Computed values

diamond-cubic Ge (Fd-3m), Au_i, net charge +1 e
functional: r2SCAN meta-GGA
shortest Au–Ge distance around Au (×6): 2.55 Å